Computed values

PET-OMat-S (machine-learned potential) run on TiAuAl (P6̄m2) finished: formation energy per atom = -0.5 eV/atom
DFT (r2SCAN) run on Y2ZrAs3 (I4/mmm) finished: formation energy per atom = -1.6 eV/atom
SevenNet-l3i5 (machine-learned potential) run on CsPbInCl₆ (P312) finished: formation energy per atom = -1.4 eV/atom
DFT (PBEsol) run on CaZn₂Al₂ (P4/nmm) finished: formation energy per atom = -0.3 eV/atom
mBEEF run on CaAu₂Al (Pnma) (remark: doubtful: it includes the strain energy of another functional's geometry) finished: formation energy per atom = -0.8 eV/atom
PET-MAD-S 1.6 (machine-learned potential) run on CaMgTaN₃ (P2₁/m) finished: formation energy per atom = -1.4 eV/atom
HSE06+D3(BJ) run on SnTiNb₂S₈ (Cm) (remark: doubtful: it includes the strain energy of another functional's geometry) finished: formation energy per atom = -1.1 eV/atom
MACE-MPA-0 (machine-learned potential) run on Ti₂NbPd₈ (C2/m) finished: formation energy per atom = -0.5 eV/atom
DFT (r2SCAN) run on SrHgPb (P6₃mc) finished: formation energy per atom = -0.6 eV/atom
PET-MAD-S 1.6 (machine-learned potential) run on MgRuGa (I4mm) finished: formation energy per atom = -0.3 eV/atom
SOGGA11 run on Sr₂Ni₂SnSi₃ (Cm) (remark: doubtful: it includes the strain energy of another functional's geometry) finished: formation energy per atom = -0.5 eV/atom
WC run on K₂MgGeS₄ (C2) (remark: doubtful: it includes the strain energy of another functional's geometry) finished: formation energy per atom = -1.1 eV/atom
DFT (LDA) run on TiIr₂ (Cmmm) (remark: doubtful: it includes the strain energy of another functional's geometry) finished: formation energy per atom = -0.8 eV/atom
r²SCAN+D3(BJ) run on SnTaVS₆ (Cm), freestanding sheet, thickness 1 layer finished: formation energy per atom = -0.9 eV/atom
DFT (r2SCAN) run on Mg₃SSe₂ (Immm) finished: formation energy per atom = -1.5 eV/atom
PET-OMat-S (machine-learned potential) run on ZrNiGe (P4/nmm) finished: formation energy per atom = -0.7 eV/atom
DFT (r2SCAN) run on Co₄Ni₃Cu₃ (P3m1) (remark: doubtful: it includes the strain energy of another functional's geometry) finished: formation energy per atom = 0.1 eV/atom
DFT (PBEsol) run on Zr₄IrPt₃Ga₂Al₂ (Imm2) finished: formation energy per atom = -0.9 eV/atom
BEEF-vdW run on Sr6TiMnSn2O14 (Amm2) (remark: doubtful: it includes the strain energy of another functional's geometry) finished: formation energy per atom = -2.6 eV/atom
MACE-MPA-0 (machine-learned potential) run on Bi₄Ta₂O₁₁ (P1̄) finished: formation energy per atom = -2.1 eV/atom
SCAN+rVV10 run on Li₃CeBi₂ (P3̄m1) (remark: doubtful: it includes the strain energy of another functional's geometry) finished: formation energy per atom = -0.8 eV/atom
DFT (PBEsol) run on InGa₂AsSb₂ (Cm) finished: formation energy per atom = -0.1 eV/atom
DFT (r2SCAN) run on BaPt2CuAu2 (Cccm) finished: formation energy per atom = -0.4 eV/atom
DFT (r2SCAN) run on Ca₂IrGaO₆ (C2/m) finished: formation energy per atom = -2.2 eV/atom